First-principles data

Compound & Space group & Case & Theory & Remark & Result \\
\hline
ScTi$_2$InC & P4/mmm, tetragonal & - & r2SCAN & - & DOS near E$_F$ (about ±0.2 eV) 0.623 states/eV per atom \\
MgNbZn$_2$ & Fm$\bar{3}$m, cubic & - & HSE12 & - & DOS near E$_F$ (about ±0.2 eV) 0.614 states/eV per atom; average Fermi velocity 4.498 10⁵ m/s; elastic stiffness c11 79.73 GPa; elastic stiffness c12 113.8 GPa; elastic stiffness c44 54.12 GPa \\
Ca2Mn2Ge2C & C2/m & - & r2SCAN & doubtful: the run may have ended in a false, metastable or unconverged electronic or spin state & DOS near E$_F$ (about ±0.2 eV) 0.469 states/eV per atom; spin polarisation in the vicinity of the Fermi level -8.38 %; maximum spin magnetic moment on a single atom 2.363 μB \\
MoPt$_2$ & Immm, orthorhombic & -3% uniaxial strain parallel to [010] & optB88-vdW & - & DOS near E$_F$ (about ±0.2 eV) 0.644 states/eV per atom; average Fermi velocity 4.938 10⁵ m/s; strain energy E$_s$ 10.55 meV per atom; uniaxial stress σ (positive in tension) -7.282 GPa \\
NbVMn$_2$ & Fm$\bar{3}$m, cubic & lattice fixed to that of NbVMo$_2$ & PBEsol+SOC & doubtful & DOS near E$_F$ (about ±0.2 eV) 0.855 states/eV per atom; maximum spin magnetic moment on a single atom 1.745 μB; magnitude of the largest atomic orbital magnetic moment 0.035 μB \\
Hf$_4$GaPC$_2$ & P$\bar{6}$m2, hexagonal & - & r2SCAN & - & DOS near E$_F$ (about ±0.2 eV) 0.322 states/eV per atom \\
TiSnS2Te2 & P3m1 & on the lattice of ZrSnS2Te2 & LDA+SOC & - & DOS near E$_F$ (about ±0.2 eV) 0.292 states/eV per atom \\
ordered Ta$_{0.6}$Nb$_{0.4}$N & P$\bar{6}$m2, hexagonal & - & LDA & - & DOS near E$_F$ (about ±0.2 eV) 0.081 states/eV per atom \\
W2Nb & Cmcm & - & HISS+SOC & - & DOS near E$_F$ (about ±0.2 eV) 0.346 states/eV per atom \\
V$_2$GeN & P6$_3$/mmc, hexagonal & lattice fixed to that of Ti$_2$GeN & PBEsol & - & DOS near E$_F$ (about ±0.2 eV) 0.985 states/eV per atom \\
LaFeGe & I4$_1$md, tetragonal & - & PBEsol & not the ground state & DOS near E$_F$ (about ±0.2 eV) 1.315 states/eV per atom; spin polarisation in the vicinity of the Fermi level -49.58 %; Voigt–Reuss–Hill shear modulus 29.79 GPa; Young's modulus (Voigt–Reuss–Hill average) 79.83 GPa; elastic stiffness c11 126.6 GPa; elastic stiffness c12 59.53 GPa \\
Ti$_2$Cu$_3$ & C2/m, monoclinic & - & SG4 & - & DOS near E$_F$ (about ±0.2 eV) 0.760 states/eV per atom \\